RhCl(CO)2 adsorbed on Rh(111) | rev-vdW-DF2 | shortest bond from adsorbate Rh to surface Rh 2.50 Å | shortest bond from adsorbate C to surface Rh 1.94 Å | shortest bond from adsorbate Cl to surface Rh 2.50 Å | longest Rh-C bond length within the adsorbate 2.02 Å | C-O bond length within the adsorbate 1.18 Å | Rh-Cl bond length within the adsorbate 2.59 Å